DFT results

Compound & Space group & Method & Lattice parameter along the a axis [Å] & Lattice constant c [Å] & Crystal density [g/cm3] & Mean NN distance [Å] & Shortest interatomic distance [Å] \\
\hline
rhombohedral intermetallic Co$_{4}$Pd & R$\bar{3}$m & r2SCAN & 2.566 & 30.96 & 9.654 & 2.472 & 2.449 \\